Simulation summary

crystal, space group, case, theory, remark, result, lab value
Be4Zn2Se5Te, P3m1, -0.5% biaxial strain in the (0001) plane, LDA, -, calculated smallest direct gap 1.714 eV, -
beta-copper(I) aluminate, -, -, HSE06, -, density 4.569 g cm⁻³; nearest-neighbor distance averaged over all atoms 1.836 Å; cell length a 5.296 Å; lattice parameter b 6.450 Å; lattice parameter c 5.214 Å; average distance from the Cu site to its 4 nearest neighbors 2.155 Å, "CuAlO2 (delafossite, R-3m): density 5.06 g/cm³"
Ba3In2Bi4, #12, +1% uniaxial strain parallel to [001], PET-OMAD-S (machine-learned potential), -, volume per atom 37.5 Å³/atom, -
TiAl3-type Pd3In, -, -, r2SCAN, -, R(589 nm) 62.73 %; optical constant n at 589 nm 2.404; extinction coefficient k at 589 nm 3.770; extinction coefficient k at 193 nm 1.413, -
RbKZnTe, #216, -, PBEsol, -, average electron effective mass 0.38 m_0, -
C16H48Ge4In2P2, #2, -, r2SCAN+rVV10, -, volume per atom 10.2 Å³/atom, -
Cd2SnSiAs4, #39, -, r2SCAN, -, formation energy from the elements -0.18 eV atom⁻¹, -
SrCd4O5, #12, -, MACE-MPA-0 (machine-learned potential), -, formation energy from the elements -1.50 eV atom⁻¹, -
LuSeO3F, P-1, -0.5% biaxial strain in the (001) plane, PET-OMat-S (machine-learned potential), -, volume per atom 16.0 Å³/atom, -
Ba4Mg3Zn, P4/mmm, -, HSE06, -, lowest q = 0 optical phonon frequency ν_opt (minus sign if imaginary) 38.87 cm^-1, -
AuAgO2, #166, -, LDA, -, D(E) averaged from about 0.2 eV below to about 0.2 eV above E_F 0.464 states/eV per atom; Fermi-surface average of v_F 3.128 10⁵ m/s, -
Ca2TiSnPN3, #6, biaxially strained by -1.2% in the (001) plane, PET-OMAD-S (machine-learned potential), -, strain energy E_s 2.884 meV per atom; mean in-plane stress σ_∥ (positive = tensile) -2.603 GPa, -
HfMoN2, #187, -, PET-MAD-S 1.6 (machine-learned potential), -, volume per atom 10.9 Å³/atom, -
Lu2ScAlO6, #12, -1.5% uniaxial strain parallel to [010], PBEsol, -, volume per atom 10.9 Å³/atom, -
Nb2Re2S7Te, #6, -, rVV10, -, hole effective mass m_h* harmonically averaged over directions 1.073 m_0, -
ScHfMn4, #123, -, PBEsol, -, D(E) averaged from about 0.2 eV below to about 0.2 eV above E_F 1.273 states/eV per atom, -
NbCo2, #194, -, rVV10, -, D(E) averaged from about 0.4 eV below to about 0.4 eV above E_F 1.503 states/eV per atom; spin polarization near the Fermi level -2.71 %; largest on-site spin moment 0.213 μB, -
Pd2Ni2GeTi, P4mm, -, LDA, doubtful: it includes the strain energy of another functional's geometry, formation energy from the elements -0.39 eV atom⁻¹, -
LaLi3Al2, P6/mmm, -0.5% uniaxial strain along [11-20], PBEsol, -, strain energy E_s -0.234 meV per atom; uniaxial normal stress (compression negative) 0.876 GPa, -
Cu2GaAlS4, #82, "+3% strain along the [110] axis, no transverse cell relaxation", HSE06, -, calculated bandgap 2.50 eV, -
Ru3Pt, #44, -, PBEsol, -, D(E) averaged from about 0.2 eV below to about 0.2 eV above E_F 1.062 states/eV per atom; Fermi-surface average of v_F 3.943 10⁵ m/s, -
HfCrN, #129, "+2% strain along the [001] axis, no transverse cell relaxation", r2SCAN, -, nearest-neighbor distance averaged over all atoms 2.154 Å; min. Cr–1NN distance 2.128 Å; longest Cr bond length in the first coordination shell 2.128 Å, -
Au2CuSbS4, I-42m, -, LAK, doubtful: it includes the strain energy of another functional's geometry, formation energy from the elements -0.12 eV atom⁻¹, -
Ba2CaSb2, #164, -, LDA, -, volume per atom 38.1 Å³/atom, -
Nb4Co3Ni3Ga2, #6, -, HSE06, -, formation energy from the elements -0.07 eV atom⁻¹, -
OsIn2, #70, -, r2SCAN, -, volume per atom 18.4 Å³/atom, -
CdAl4SbAs3Se, #6, -, HSE06, -, calculated bandgap 1.58 eV, -
MnPt7, #65, biaxially strained by -1.5% in the (001) plane, SevenNet-l3i5 (machine-learned potential), -, volume per atom 15.2 Å³/atom, -
Ba4SbTe2I, #139, -, vdW-DF-cx, -, formation energy from the elements -1.81 eV atom⁻¹, -
BaNbSb2, #166, -, PBEsol, -, lowest q = 0 optical phonon frequency ν_opt (minus sign if imaginary) 82.46 cm^-1, -
Ba2PtPdPb4, #38, -, PBEsol, -, volume per atom 27.8 Å³/atom, -
SnGe5, #11, biaxially strained by +0.5% in the (001) plane, v2-sregTM, -, D(E) averaged from about 0.4 eV below to about 0.4 eV above E_F 0.057 states/eV per atom, -